Computed values

cubic Rb₃Sb | DFT-LDA (remark: doubtful: the gap is so narrow that the bands may be inverted) | electron band mass 0.08 m0
CoNiSi₄ (P4/nmm, no. 129), +5.4% [001]/[100] shear strain | GGA-PBEsol | DOS near EF (about ±0.4 eV) 0.207 states/eV per atom | energy relative to the unstrained structure 12.43 meV atom⁻¹ | shear stress τ 5.668 GPa
IrNiCu2 (Pmm2) | MACE-MPA-0 (machine-learned potential) | V/N 12.4 Å³/atom
AsGaInSb (P222₁, no. 17) | r²SCAN | V/N 28.7 Å³/atom
ordered GaSe₀.₅S₀.₅, 2D sheet, uniaxial strain εxx = +1%, x ∥ shortest lattice vector | HSE (remark: doubtful) | E_vac − E_CBM 3.57 eV
ordered PbTe₀.₅S₀.₅ (R3̄m, no. 166) | r²SCAN | V/N 30.5 Å³/atom
HfS₆SnZr (P3m1, no. 156), under biaxial strain of -1% in the (0001) plane | PBE+D3(BJ) | energy relative to the unstrained structure 2.520 meV atom⁻¹ | avg. in-plane stress (+ = tension) -1.689 GPa
ZrO2 (P42/nmc) | rigid-ion Morse (force field) (remark: doubtful) | Hill shear modulus 161.9 GPa | Hill Young's modulus EH 412.2 GPa | elastic stiffness constant C11 673.2 GPa | elastic stiffness constant C12 118.2 GPa | elastic stiffness constant C44 111.1 GPa | Poisson's ratio (Voigt–Reuss–Hill average) 0.273 [measured: Young's modulus = 210 GPa (tetragonal, ceramic, Y2O3-stabilised (Y-TZP)), Poisson's ratio = 0.31 (tetragonal, TZP ceramic); ZrO2 (phase not stated): shear modulus = 95 GPa (ceramic, 298 K, dense, CaO-stabilised)]